Crystal	Space group	System	Method	Remark	Result
L21 ScNi2Ga	-	Hf(Sc), site fraction 1/8	WC	-	density of states within about 0.4 eV of the Fermi energy 0.651 states/eV per atom
cubic ZrN	-	H(N), site fraction 1/16	GGA-PBEsol	-	density of states within about 0.4 eV of the Fermi energy 0.326 states/eV per atom
CrIr3	#221	Al(Cr), site fraction 1/8	HSE	-	density of states within about 0.4 eV of the Fermi energy 0.531 states/eV per atom; DOS spin polarization near E_F 34.73 %; net spin magnetic moment per cell 9.366 μB; highest spin moment of any atom 3.005 μB
Rh3Pt	#139	-	r²SCAN	-	density of states within about 0.4 eV of the Fermi energy 1.458 states/eV per atom
Ti2Ta5	I4/mmm	neutral Ti vacancy, 35-atom cell	r²SCAN	-	density of states within about 0.4 eV of the Fermi energy 1.190 states/eV per atom
Y4AgIn	#123	-	HSEsol	-	density of states within about 0.4 eV of the Fermi energy 0.954 states/eV per atom
In2SnBi2	#12	Tl(In) (2-fold site), site fraction 1/12	BEEF-vdW	doubtful	density of states within about 0.4 eV of the Fermi energy 0.461 states/eV per atom
Ca2Pt7GaP3	I-4m2	neutral Pt vacancy (site 3 of 4), 26-atom cell	r²SCAN	-	density of states within about 0.4 eV of the Fermi energy 0.338 states/eV per atom
ZrReSe4	#2	-	HSE06+D3(BJ)	-	density of states within about 0.4 eV of the Fermi energy 0.318 states/eV per atom
Hf5In	#189	Zr(Hf) (next to 10 Hf and 2 In), site fraction 1/30	r²SCAN	-	density of states within about 0.4 eV of the Fermi energy 0.732 states/eV per atom
TiNi6Ge	#123	neutral V(Ge), 32-atom supercell	LDA	-	density of states within about 0.4 eV of the Fermi energy 0.870 states/eV per atom
MgY4AuZn2	#166	-	HSEsol	-	density of states within about 0.4 eV of the Fermi energy 0.562 states/eV per atom
orthorhombic WP	-	Bi(P), site fraction 1/16	GGA-PBEsol	-	density of states within about 0.4 eV of the Fermi energy 0.494 states/eV per atom
ZrTiPd	#123	-	MS-PBEl	-	density of states within about 0.4 eV of the Fermi energy 0.739 states/eV per atom
MgPt6Sn	#123	-	rev-vdW-DF2	-	density of states within about 0.4 eV of the Fermi energy 0.622 states/eV per atom
Ti4WAl2C3	R3m	neutral Al-on-W antisite, 40-atom cell	r²SCAN	-	density of states within about 0.4 eV of the Fermi energy 0.338 states/eV per atom
TaNbRu3Co3	#115	Ir(Ru) (next to 4 Co, 4 Nb and 4 Ru), with 8.33% iridium	r²SCAN	-	density of states within about 0.4 eV of the Fermi energy 1.004 states/eV per atom
WInO4	#14	S(O) (2-fold site), site fraction 1/16	GGA-PBEsol	-	density of states within about 0.4 eV of the Fermi energy 0.346 states/eV per atom
LaNiCu11	#2	-	HSE	-	density of states within about 0.4 eV of the Fermi energy 0.265 states/eV per atom
Rh5In6	#71	-	LDA	-	density of states within about 0.4 eV of the Fermi energy 0.436 states/eV per atom
TaWGe2Si2	#123	neutral V(Ge), 24-atom supercell	GGA-PBEsol	-	density of states within about 0.4 eV of the Fermi energy 0.403 states/eV per atom
ordered Nb3Mo0.5W0.5	#65	-	GGA-PBEsol	-	density of states within about 0.4 eV of the Fermi energy 1.086 states/eV per atom; formation energy referenced to the P4/mmm phases of Nb3Mo and Nb3W -0.075 meV per atom
MoIr3	P63/mmc	In substituting for Mo, 25% In	EV93	-	density of states within about 0.4 eV of the Fermi energy 0.555 states/eV per atom
Y2CrAgC	P4/mmm	-	r²SCAN	-	density of states within about 0.4 eV of the Fermi energy 0.419 states/eV per atom; DOS spin polarization near E_F -5.88 %; highest spin moment of any atom 2.489 μB